First-principles data

Ru(Me-amd)(CO) adsorbed on Ru(0001) precovered with 9.8 O per nm², 1.02 nm² cell, Me-amd: N,N'-dimethylacetamidinate by rev-vdW-DF2 -> net QTAIM charge on the adsorbate 0.81 e, ΔΦ_ads -1.73 eV, highest unscaled harmonic adsorbate frequency ω_max 3054 cm^-1
B2 ZrRu (Pm-3m), r2SCAN structure by LAK + Boltzmann transport with a constant mean free path (remark: the same calculation in r2SCAN missed its lab check) -> normal Hall coefficient at 295 K (low field, negative for n-type conduction) 2.70 ×10⁻¹⁰ m³/C
SiH(CH₃)₃ adsorbed on the Ir(111) surface precovered with 11.6 × 10^14 F atoms/cm², periodic surface cell of 1.03 square nanometres by r2SCAN+rVV10//rev-vdW-DF2 (remark: the same calculation in rev-vdW-DF2 missed its lab check on clean surfaces; an adsorbed state may be short-lived) -> E_ad (negative = bound) -2.63 eV
an adlayer of CH2CHCH2 on Si-terminated PtSi(011) (axes b < a < c), 1.58 nm² cell by rev-vdW-DF2 -> φ (coverage 6.3 nm⁻²) 4.21 eV, layer-averaged Bader charge of the adsorbates at a surface density of 6.3 nm⁻² -0.52 e